DFT results

compound; space group; theory; remark; result
Au2F8Zn; C2/m; HSE06; -; theoretical smallest direct gap 3.579 eV
AuCo3FeTi; R3m; PBEsol; doubtful; compression modulus 194 GPa